the reaction Ir(EtCp)(chd)* + O* → Ir(cyclo[CH2CHCHCHCHCH])(EtCp)* + OH* on Ir(111), chd: 1,3-cyclohexadiene
functional: rev-vdW-DF2
remark: this method puts whole depositions too far uphill
reaction energy (each species adsorbed separately): -2.41 eV

amorphous SiO2 surface bearing 4.1 OH groups per nm², reaction O-H* + CoCp2 → O-Co(C5H5)* + CpH (CoCp2 = bis(cyclopentadienyl)cobalt) at a full inhibitor layer of (dimethylamino)trimethylsilane (bound by SiMe3(NMe2) + H* → SiC3H9* + C2H7N; 2.8 per nm²), 1.45 nm² surface unit cell
functional: rev-vdW-DF2//r2SCAN+rVV10
remark: not checked against measurements; one patch of a glass that a learned potential made; the slab has a lower form
reaction energy (from the separated reactants to the separated products): 1.16 eV

C6H6* + O* → cyclo[CCHCHCHCHCH]* + OH* on the Mo(111) surface
functional: r2SCAN+rVV10//rev-vdW-DF2
remark: not checked against measurements
reaction energy (each species adsorbed separately): 0.63 eV

the reaction Al(CH3)2* + RhCl(CO)2* → Al(CH3)2Cl* + Rh(CO)2* on Rh(111)
functional: r2SCAN+rVV10//rev-vdW-DF2
remark: this method puts whole depositions too far uphill; the slab's lower magnetic state isn't used
reaction energy (each species adsorbed separately): -0.06 eV

the reaction CCCCC* → CCC* + C2* on Si-terminated C54-TiSi2(111)
functional: optB88-vdW//rev-vdW-DF2
remark: not checked against measurements; the surface itself rearranges
reaction energy (each species adsorbed separately): 0.50 eV

CH3N* → CH2N* + H* on Ru(0001)
functional: optB88-vdW//rev-vdW-DF2
remark: not checked against measurements
reaction energy (each species adsorbed separately): 0.06 eV

AlHCl2* → AlCl2* + H* on Al/Ir-terminated IrAl(110)
functional: rev-vdW-DF2
remark: this method puts whole depositions too far uphill; a bond is so stretched that an adsorbate may be little more than its pieces
reaction energy (each species adsorbed separately): 0.02 eV

the reaction (EtCp)* → cyclo[C(CHCH3)CHCHCHCH]* + H* on Al/Ni-terminated NiAl(110)
functional: optB88-vdW//rev-vdW-DF2
remark: not checked against measurements
reaction energy (each species adsorbed separately): 0.20 eV

H-covered (0001) surface of GaN, reaction GaCH3(g) + H* → GaH(CH3)* (insertion in a surface bond) at a surface Ga atom, three-quarters of the surface atoms H-terminated, A = 1.05 nm² per cell
functional: rev-vdW-DF2//r2SCAN+rVV10
remark: not checked against measurements; other bonds change too
reaction energy (from the separated reactants to the product): -1.89 eV

Pt(PF3)4* → Pt(PF3)3* + PF3* on Si-terminated PtSi(011) (lattice parameters b < a < c)
functional: RPBE//rev-vdW-DF2
remark: this method puts whole depositions too far uphill
reaction energy (each species adsorbed separately): 0.10 eV

a-Si3N4 surface bearing 4.3 NH2 groups and 4.3 NH groups per nm², reaction N-H* + Ru(tmm)(CO)3 → N-Ru(CO)3(tmm·H)* (Ru(tmm)(CO)3 = tricarbonyl(trimethylenemethane)ruthenium) at a full inhibitor layer of CF3COOH (bound by CF3COOH + NH2* → C2O2F3* + NH3; 3.4 per nm²), 1.16 nm² surface unit cell
functional: r2SCAN+rVV10
remark: not checked against measurements; its edge-sharing tetrahedra may be unusually reactive; one patch of a glass that a learned potential made; the slab has a lower form
reaction energy (from the separated reactants to the adsorbed products): 0.62 eV

amorphous HfO2 surface bearing 6.7 OH groups per nm², reaction O-H* + Hf(NEtMe)4 → O-Hf(NEtMe)3* + HNEtMe (Hf(NEtMe)4 = tetrakis(ethylmethylamido)hafnium) at a full inhibitor layer of butanethiol (bound by BuSH + OH* → C4H9S* + H2O; 3.3 per nm²), 1.19 nm² surface unit cell
functional: r2SCAN+rVV10
remark: not checked against measurements; a surface atom is drawn up, over an unknown barrier; one patch of a glass that a learned potential made
reaction energy (from the separated reactants to the adsorbed products): -0.50 eV